Simulation summary

Compound, System, Functional, Remark, Result
wet-etch step in which aqueous HF cleaves the Si-H bond of SiGe (modeled as the cluster Si(GeH3)(SiH3)2-H), "associative pathway, 3 additional explicit waters, etchant concentration 1 mol/L", ωB97M-V/C-PCM//B3LYP-D4, this method missed its lab check, Gibbs free energy barrier at 25 °C (largest rise from the reactants or any preceding minimum) 103.1 kJ mol⁻¹; log10(k_Eyring/s⁻¹) per bond at 25 °C with 1 mol/L etchant -5.3
aqueous cleavage of the Ge-O bond of GeH(GeH3)2-OH (a cluster model of germanium) by HF with H3O⁺, "3 extra explicit H2O, [preassociated etchant] = 1 M, associative mechanism", LC-ωPBE-D3(BJ)/SMD//B3LYP-D4, "this method missed its lab check; rough, as its top isn't a saddle", Gibbs free energy barrier at 25 °C (largest rise from the reactants or any preceding minimum) 13.6 kJ mol⁻¹; lg(k/s⁻¹) per bond from Eyring theory at 25 °C and c(preassociated etchant) = 1 mol/L 10.4
the aqueous cleavage of the Si-C bond of Si(CH3)3-CH3 (a cluster model of a low-k organosilicate) by F⁻, "3 further explicit waters, etchant at 1 mol/L, direct path with no adduct", ωB97M-V/C-PCM//B3LYP-D4, "this method missed its lab check; B3LYP-D4 and ωB97M-V disagree, so the saddle may be misplaced", Gibbs free energy barrier at 25 °C (largest rise from the reactants or any preceding minimum) 193.9 kJ mol⁻¹; log10(k_Eyring/s⁻¹) per bond at 25 °C with 1 mol/L etchant -21.2
aqueous cleavage of the Si-O bond of Si(OH)2-O in the ring Si(OH)2O(SiH2O)2 (a cluster model of strained SiO2) by acid hydrolysis with H3O⁺, "associative pathway, 3 additional explicit waters, etchant concentration 1 mol/L", PBE0-D3(BJ)/SMD//B3LYP-D4, "this method missed its lab check; probably too high, as the hydronium must stay beside the bond", Gibbs free energy barrier at 25 °C (largest rise from the reactants or any preceding minimum) 94.9 kJ mol⁻¹; log10(k_Eyring/s⁻¹) per bond at 25 °C with 1 mol/L etchant -3.8
the aqueous cleavage of the Si-F bond of SiF3-F by HO2⁻ (keeping its O-O bond), "3 further explicit waters, etchant at 1 mol/L, associative path", PBE0-D3(BJ)/SMD//B3LYP-D4, this method missed its lab check, "activation free energy at 25 °C (largest rise from the reactants or any earlier minimum, on or off the pathway) 67.8 kJ mol⁻¹; log10(k_Eyring/s⁻¹) per bond at 25 °C with 1 mol/L etchant 0.9"
scission of the Si-N bond of Si(NHSiH3)F2-NHSiH3 (a Si3N4 model cluster) by OH⁻ in aqueous solution, "associative pathway, 3 additional explicit waters, etchant concentration 1 mol/L", r2SCAN-D4/SMD//B3LYP-D4, this method missed its lab check; ωB97M-V's Si-N barriers are far below those from measured etch rates, Gibbs free energy barrier at 25 °C (largest rise from the reactants or any preceding minimum) 43.4 kJ mol⁻¹; log10(k_Eyring/s⁻¹) per bond at 25 °C with 1 mol/L etchant 5.2
aqueous cleavage of the Si-O bond of Si(OH)2-O in the ring Si(OH)2O(SiH2O) (a cluster model of strained SiO2) by HF with H3O⁺, "3 extra explicit H2O, [preassociated etchant] = 1 M, associative mechanism", ωB97M-V/C-PCM//B3LYP-D4, this method missed its lab check, Gibbs free energy barrier at 25 °C (largest rise from the reactants or any preceding minimum) 38.5 kJ mol⁻¹; lg(k/s⁻¹) per bond from Eyring theory at 25 °C and c(preassociated etchant) = 1 mol/L 6.0
H3O⁺-mediated Si–O bond hydrolysis in Si(OSiH3)2(OH)–OSiH3 (SiO2 cluster model) in aqueous solution, "associative pathway, 3 additional explicit waters, etchant concentration 1 mol/L", LC-ωPBE-D3(BJ)/SMD//B3LYP-D4, "this method missed its lab check; probably too high, as the hydronium must stay beside the bond", Gibbs free energy barrier at 25 °C (largest rise from the reactants or any preceding minimum) 90.6 kJ mol⁻¹; log10(k_Eyring/s⁻¹) per bond at 25 °C with 1 mol/L etchant -3.1
"cleavage of the Si–O bond in Si(CH3)(OH)2-OH, a molecular model of low-k organosilicate glass, by the HF2⁻ ion in water", "1 M etchant, 3 more waters treated explicitly, associative channel, distinct from the lowest-lying path found", LC-ωPBE-D3(BJ)/SMD//B3LYP-D4, this method missed its lab check, Gibbs free energy barrier at 25 °C (largest rise from the reactants or any preceding minimum) 71.7 kJ mol⁻¹
H3O⁺-assisted Si–Ge bond oxidation by H2O2 in aqueous solution for the Si(GeH3)(OH)2-GeH3 cluster model of SiGe, "3 extra waters included explicitly, relative to the preassociated etchant at 1 M, multistep oxidation path", r2SCAN-D4/SMD//B3LYP-D4, this method missed its lab check; ωB97M-V's barriers for Ge and SiGe are far above those from measured etch rates, Gibbs free energy barrier at 25 °C (largest rise from the reactants or any preceding minimum) 48.4 kJ mol⁻¹; lg(k/s⁻¹) per bond from Eyring theory at 25 °C and c(preassociated etchant) = 1 mol/L 4.3
Ge–Si oxidation by HO2⁻(aq) in SiGe modeled as the GeH2(SiH3)-SiH3 cluster, "explicit solvation by 6 extra waters, 1 molar etchant, oxidation in more than one elementary step", PBE0-D3(BJ)/SMD//B3LYP-D4, this method missed its lab check; ωB97M-V's barriers for Ge and SiGe are far above those from measured etch rates, Gibbs free energy barrier at 25 °C (largest rise from the reactants or any preceding minimum) 46.1 kJ mol⁻¹; log10(k_Eyring/s⁻¹) per bond at 25 °C with 1 mol/L etchant 4.7
reaction of HF with GeH2(OH)–TeGeH3 (model compound for GeTe) that cleaves the Ge–Te linkage in aqueous solution, "associative pathway, 3 additional explicit waters, etchant concentration 1 mol/L", PBE0-D3(BJ)/SMD//B3LYP-D4, this method missed its lab check, Gibbs free energy barrier at 25 °C (largest rise from the reactants or any preceding minimum) 66.0 kJ mol⁻¹; log10(k_Eyring/s⁻¹) per bond at 25 °C with 1 mol/L etchant 1.2
the aqueous cleavage of the B-O bond of [BF3-OH]⁻ by HF with H3O⁺, "3 further explicit waters, etchant at 1 mol/L, its parts already together, direct path with no adduct", PBE0-D3(BJ)/SMD//B3LYP-D4, this method missed its lab check, Gibbs free energy barrier at 25 °C (largest rise from the reactants or any preceding minimum) 89.2 kJ mol⁻¹; lg(k/s⁻¹) per bond from Eyring theory at 25 °C and c(preassociated etchant) = 1 mol/L -2.8
aqueous cleavage of the Si-F bond of Si(OSiH3)2(OH)-F (a cluster model of fluorinated SiO2) by acid hydrolysis with H3O⁺, "associative pathway, 3 additional explicit waters, etchant concentration 1 mol/L", LC-ωPBE-D3(BJ)/SMD//B3LYP-D4, "this method missed its lab check; probably too high, as the hydronium must stay beside the bond", Gibbs free energy barrier at 25 °C (largest rise from the reactants or any preceding minimum) 92.3 kJ mol⁻¹; log10(k_Eyring/s⁻¹) per bond at 25 °C with 1 mol/L etchant -3.4
"aqueous cleavage of the Si-O bond of Si(OH)-O at a corner of the cube Si8O12, whose other corners bear H (a cluster model of SiO2) by HF2⁻", "associative pathway, 3 additional explicit waters, etchant concentration 1 mol/L", ωB97M-V/SMD//B3LYP-D4, this method missed its lab check, "Gibbs free energy barrier at 25 °C (largest rise from the reactants or any preceding minimum) 51.3 kJ mol⁻¹; log10(k_Eyring/s⁻¹) per bond at 25 °C with 1 mol/L etchant 3.8; log k_2 (Eyring, per bond, k_2 in M⁻¹ s⁻¹, 25 °C, infinite dilution) 3.8"
aqueous Si–Si hydrolysis of the silicon model cluster Si(SiH3)2(OH)–SiH3, "2 additional explicit water molecules, pure water, associative pathway, not the lowest one found", DLPNO-CCSD(T)/CBS//B3LYP-D4 plus ωB97M-V/SMD solvation, this method missed its lab check, Gibbs free energy barrier at 25 °C (largest rise from the reactants or any preceding minimum) 136.3 kJ mol⁻¹
aqueous cleavage of the Si-F bond of Si(OSiH3)(OH)2-F (a cluster model of fluorinated SiO2) by OH⁻, "1 M etchant, 3 more waters treated explicitly, associative channel, distinct from the lowest-lying path found", r2SCAN-D4/SMD//B3LYP-D4, this method missed its lab check, Gibbs free energy barrier at 25 °C (largest rise from the reactants or any preceding minimum) 56.5 kJ mol⁻¹
aqueous-phase scission of the silicon–oxygen bond in Si(OH)3-OSi(OH)3 (a molecular model for SiO2) by the HF2⁻ ion, "1 M etchant, 3 more waters treated explicitly, associative channel, distinct from the lowest-lying path found", ωB97M-V/C-PCM//B3LYP-D4, this method missed its lab check, Gibbs free energy barrier at 25 °C (largest rise from the reactants or any preceding minimum) 49.4 kJ mol⁻¹
cleavage of the Si–Si bond in the Si cluster model Si(SiH3)(OH)2-SiH3 by H3PO4 in water, "3 extra explicit H2O, [etchant] = 1 M, direct route, no adduct", LC-ωPBE-D3(BJ)/SMD//B3LYP-D4, this method missed its lab check, Gibbs free energy barrier at 25 °C (largest rise from the reactants or any preceding minimum) 106.9 kJ mol⁻¹; log10(k_Eyring/s⁻¹) per bond at 25 °C with 1 mol/L etchant -5.9
HF-assisted hydrolysis of the Si–O bond in the SiO2 cluster model Si(OSiH3)2F-OSiH3 in aqueous solution, "associative pathway, 3 additional explicit waters, etchant concentration 1 mol/L", PBE0-D3(BJ)/SMD//B3LYP-D4, this method missed its lab check, Gibbs free energy barrier at 25 °C (largest rise from the reactants or any preceding minimum) 70.0 kJ mol⁻¹; log10(k_Eyring/s⁻¹) per bond at 25 °C with 1 mol/L etchant 0.5
Ti–N bond cleavage in Ti(OH)3-NH2 (a cluster model of an oxidized titanium nitride surface) by HCl in aqueous solution, "via initial addition of the incoming ligand to the metal, 1 M etchant as a preformed complex, 3 added explicit waters", LC-ωPBE-D3(BJ)/SMD//B3LYP-D4, "this method missed its lab check; a lower path may exist; the metal has fewer neighbors than in many solids, so may react far more easily than its film; the metal may hold too few waters; ωB97M-V's barriers on metals are below measured ones", Gibbs free energy barrier at 25 °C (largest rise from the reactants or any preceding minimum) 121.3 kJ mol⁻¹; lg(k/s⁻¹) per bond from Eyring theory at 25 °C and c(preassociated etchant) = 1 mol/L -8.5
the aqueous cleavage of the Si-C bond of Si(OH)F2-CH2SiH3 (a cluster model of SiC or SiCO) by HF, "3 further explicit waters, etchant at 1 mol/L, an alternative to the lowest path found, associative path", DLPNO-CCSD(T)/CBS//B3LYP-D4 plus ωB97M-V/SMD solvation, this method missed its lab check, Gibbs free energy barrier at 25 °C (largest rise from the reactants or any preceding minimum) 156.3 kJ mol⁻¹
the aqueous cleavage of the Si-O bond of Si(OH)2F-OSi(OH)3 (a cluster model of SiO2) by HCl, "3 further explicit waters, etchant at 1 mol/L, its parts already together, associative path", PBE0-D3(BJ)/SMD//B3LYP-D4, this method missed its lab check, Gibbs free energy barrier at 25 °C (largest rise from the reactants or any preceding minimum) 91.7 kJ mol⁻¹; lg(k/s⁻¹) per bond from Eyring theory at 25 °C and c(preassociated etchant) = 1 mol/L -3.3
Si–Ge oxidation by HO2⁻(aq) in SiGe modeled as the SiH(OH)2-GeH3 cluster, "3 extra explicit H2O, [etchant] = 1 M, multistep oxidation, not the lowest path found", ωB97M-V/C-PCM//B3LYP-D4, this method missed its lab check; ωB97M-V's barriers for Ge and SiGe are far above those from measured etch rates, Gibbs free energy barrier at 25 °C (largest rise from the reactants or any preceding minimum) 46.0 kJ mol⁻¹